We ran r2SCAN meta-GGA on AuRhF$_{5}$ in C2/c, No. 15 and found that its mean electron effective mass is 7.30 electron masses. When SrLaON in Pbcm is calculated with r2SCAN meta-GGA, the mean electron effective mass is 0.64 electron masses. We ran r2SCAN+rVV10 on ZnAu2F8 in C2/m and found that its mean electron effective mass is 1.30 electron masses. We ran r2SCAN meta-GGA on pyrochlore Gd$_{2}$Ru$_{2}$O$_{7}$ and found that its mean electron effective mass is 1.30 electron masses. We ran r2SCAN+U on CrSiF$_{6}$ in P$\bar{1}$, No. 2 and found that its mean electron effective mass is 8.50 electron masses. We ran r2SCAN meta-GGA on AgCuS in Fddd and found that its mean electron effective mass is 0.23 electron masses. When Sc$_{3}$O$_{4}$I in Cmcm, No. 63 is calculated with r2SCAN meta-GGA, the mean electron effective mass is 1.80 electron masses. We ran r2SCAN+rVV10 on FrNiPS4 in I4/mcm and found that its mean electron effective mass is 1.30 electron masses. We ran r2SCAN+rVV10 on K2OsI2Cl4 in C2/m and found that its mean electron effective mass is 1.90 electron masses. When FeIn2S4 in I-42m is calculated with r2SCAN+rVV10, the mean electron effective mass is 0.43 electron masses. When CsIrZnH$_{6}$ in P312, No. 149 is calculated with r2SCAN meta-GGA, the mean electron effective mass is 1.20 electron masses. We ran r2SCAN meta-GGA on In$_{3}$HfF$_{9}$ in Cc, No. 9 and found that its mean electron effective mass is 2.00 electron masses. When InIBr in C2 is calculated with r2SCAN+rVV10, the mean electron effective mass is 2.90 electron masses. When ZnPtF$_{5}$ in C2/c, No. 15 is calculated with r2SCAN meta-GGA, the mean electron effective mass is 0.92 electron masses. When CsMnICl2 in R-3m is calculated with r2SCAN+U+rVV10, the mean electron effective mass is 3.20 electron masses. We ran r2SCAN+rVV10 on Ac$_{2}$GeCl$_{2}$ in P$\bar{3}$m1, No. 164 and found that its mean electron effective mass is 0.40 electron masses. When ordered Hf$_{0.75}$Zr$_{0.25}$Se$_{2}$ in R$\bar{3}$m, No. 166 is calculated with r2SCAN+rVV10, the mean electron effective mass is 0.49 electron masses. When CH$_{2}$CoO$_{3}$ in R$\bar{3}$, No. 148 is calculated with r2SCAN+U+rVV10, the mean electron effective mass is 29.00 electron masses. When WO$_{3}$ in P6$_{3}$cm, No. 185 is calculated with r2SCAN meta-GGA, the mean electron effective mass is 0.91 electron masses. When WO3 (P21/c) is measured, the electron mass is 0.9 m_e (298 K, approximate value). When ordered Ba$_{0.5}$Sr$_{0.5}$HCl in P4mm, No. 99 is calculated with r2SCAN meta-GGA, the mean electron effective mass is 0.57 electron masses. When LiBa$_{3}$Ir$_{2}$O$_{9}$ in P6$_{3}$/mmc, No. 194 is calculated with r2SCAN meta-GGA, the mean electron effective mass is 4.50 electron masses. When Ca$_{5}$MnP$_{4}$ in Cm, No. 8 is calculated with r2SCAN meta-GGA, the mean electron effective mass is 1.80 electron masses. We ran r2SCAN meta-GGA on LiAc3B2O8 in P-3m1 and found that its mean electron effective mass is 0.90 electron masses. We ran r2SCAN meta-GGA on TlCoVS$_{3}$ in P2$_{1}$/m, No. 11 and found that its mean electron effective mass is 3.00 electron masses. We ran r2SCAN+rVV10 on (NH4)2MoO4 in C2/m and found that its mean electron effective mass is 4.30 electron masses. We ran r2SCAN+U on Ga1 Mn2 O7 Sr2 Y1 in Ima2 and found that its mean electron effective mass is 0.65 electron masses. When La$_{2}$MgN$_{2}$I$_{2}$ in I4/mmm, No. 139 is calculated with r2SCAN+rVV10, the mean electron effective mass is 0.75 electron masses. We ran r2SCAN+rVV10 on SnH$_{3}$SBr$_{3}$ in Pmc2$_{1}$, No. 26 and found that its mean electron effective mass is 0.21 electron masses. We ran r2SCAN meta-GGA on ordered Cd$_{0.5}$Zn$_{0.5}$O in Cmc2$_{1}$, No. 36 and found that its mean electron effective mass is 0.12 electron masses. We ran r2SCAN+rVV10 on C$_{16}$H$_{16}$F$_{3}$NO$_{4}$ in P$\bar{1}$, No. 2 and found that its mean electron effective mass is 9.20 electron masses. When Ba3GeO in Imma is calculated with r2SCAN+rVV10, the mean electron effective mass is 0.35 electron masses. We ran r2SCAN meta-GGA on LiBaCl$_{3}$ in Pm$\bar{3}$m, No. 221 and found that its mean electron effective mass is 0.52 electron masses.